Simulation summary

r2SCAN meta-GGA gives the (010) surface of MoZnO₄ [No. 2] a specific surface energy of 0.43 J m-2.
r2SCAN meta-GGA gives the (310) surface of AlNi₂CoSi₅ [No. 15] (spin-restricted) a specific surface energy of 1.57 J m-2.
r2SCAN meta-GGA gives the (111) surface of SnTi₃C [No. 221] a specific surface energy of 1.93 J m-2.
r2SCAN meta-GGA gives the (010) surface of ScO [No. 59] a specific surface energy of 1.14 J m-2.
r2SCAN meta-GGA predicts that the (02-21) surface of Li3Ga7 [R-3m] has a specific surface energy of 0.47 J m-2.
r²SCAN+rVV10 predicts that the (112) surface of Sn₂CdAs₂ [No. 141] has a specific surface energy of 0.52 J m-2.
r²SCAN+rVV10 gives the (210) surface of pyrite-type CdS2 [Pa-3] a specific surface energy of 0.63 J m-2.
r²SCAN+U+rVV10 predicts that the (111) surface of VGaO₄ [No. 63] has a specific surface energy of 0.96 J m-2.
r²SCAN+D4 predicts that the (102) surface of VTa₇Ag₄F₄₈ [No. 1] has a specific surface energy of 0.17 J m-2.
r2SCAN meta-GGA predicts that the (111) surface of AgTb₂Si₃ [No. 69] has a specific surface energy of 1.11 J m-2.
r2SCAN meta-GGA gives the (331) surface of Pd₇Fe [No. 225] a specific surface energy of 1.75 J m-2.
r²SCAN+rVV10 gives the (101) surface of V₂Sc₂C₃ [No. 12] a specific surface energy of 2.25 J m-2.